DFT results

At the r2SCAN+rVV10 level, kesterite Ag2ZnSiSe4 shows a ρ of 5.47 g/cm^3, an energy above the convex hull of competing phases of 11 meV atom⁻¹ and a cohesive energy per atom of 3.40 eV/atom.
At the r2SCAN+rVV10 level, orthorhombic B3AsO6 in P212121, #19 shows a bulk modulus B_0 of 13 GPa.
At the r²SCAN level, orthorhombic Hf12Re3Os6Ag5 in Cmmm, #65 shows a volume per atom of 17.6 Å^3/atom.
According to r2SCAN+rVV10, without spin-orbit coupling, at 300 K, rhombohedral As2S9 in R32, #155 has an electron density-of-states effective mass of 0.54 m₀ and a hole DOS mass of 10.95 m₀.
According to r²SCAN, YThSi2 in P21/m has a ρ of 6.77 g/cm^3, an energy above the convex hull of competing phases of 24 meV atom⁻¹, a cohesive energy per atom of 5.63 eV/atom and a DOS(E_F) of 0.48 per eV per atom.
At the r²SCAN level, tetragonal Zn4AsS2Br in I-4, #82 shows a volume per atom of 21.9 Å^3/atom.
According to HSE06, Cs2Cu2TiGeO6 in Cm has a calculated lowest direct bandgap of 3.55 eV and a bandgap calculated with spin–orbit coupling (SOC) of 3.50 eV.
At the r2SCAN+U level, orthorhombic manganese orthogermanate (Mn2GeO4) in Pnma, #62 shows a max. atomic moment of 4.26 Bohr magnetons, a saturation magnetic polarisation J_s of 0.00 T and an energy by which FM order is favored over the best competing order of -21 meV per magnetic atom.
According to r²SCAN, LaGaSn in P3m1 has a bulk modulus B_0 of 61 GPa.
In the lab, SrBi2Ta2O9 (Cmc21) shows a density of 8.801 g/cm³ (from XRD lattice parameters). At the r²SCAN level, orthorhombic strontium bismuth tantalate in Cmc21, #36 shows a ρ of 8.66 g/cm^3, an energy above the convex hull of competing phases of -19 meV atom⁻¹ and a cohesive energy per atom of 6.02 eV/atom.
According to r²SCAN, trigonal Ti2PSe2 in P-3m1, #164 has an E_form of -1.29 eV/atom.
According to HSE06, monoclinic BST50 (BaSrTi2O6) in C2/c, #15 has a net spin moment of 0.00 μ_B/atom.
At the r2SCAN+rVV10 level, orthorhombic Cs5Cd4As2Te2I3 in Pmmm, #47 shows a net spin moment of 0.00 μ_B/atom.
At the r²SCAN level, Hf2Sb in I4/mmm shows a volume per atom of 21.9 Å^3/atom.
At the the study of adsorption in the RPA (on RPBE's orbitals and structures) level, the (11-20) surface of Pt2Ga3 in P-3m1 (sites: 2) shows a RPA energy of H at the top site relative to its most stable non-top site of -0.26 eV and a RPA site-preference energy of CO (top minus best other site) of -0.50 eV.
According to r2SCAN+rVV10, orthorhombic ScNbGe2 in Pmn21, #31 has a net spin moment of 0.00 μ_B/atom.
According to r²SCAN, cubic Cu3AsS4 in P-43m, #215 has a bulk modulus B_0 of 80 GPa.
At the r²SCAN level, orthorhombic OsBeSi in Ama2, #40 shows a ρ of 11.12 g/cm^3, an energy above the convex hull of competing phases of 13 meV atom⁻¹ and a cohesive energy per atom of 6.03 eV/atom.
According to r2SCAN+rVV10, Cs7Ca2H11 in I4/mmm has an E_form of -0.42 eV/atom.
According to r2SCAN+rVV10, cubic Li3Rh4AgCd4Sn4 in P-43m, #215 has a volume per atom of 16.8 Å^3/atom.
At the r2SCAN+U level, monoclinic CaNdNiTaO6 in Pc, #7 shows a ρ of 7.15 g/cm^3 and an energy above the convex hull of competing phases of -8 meV atom⁻¹.
At the r²SCAN level, hexagonal iron monostannide(10-10) surface shows a γ_surf of 1.02 J m-2.
At the PBEsol level, rhombohedral Ca2NiRu2 in R-3m, #166 shows a shear modulus G of 22 GPa and a Young's modulus of 58 GPa.
At the r2SCAN+rVV10 level, orthorhombic Ba3Sb2O in Pbam, #55 shows a net spin moment of 0.00 μ_B/atom.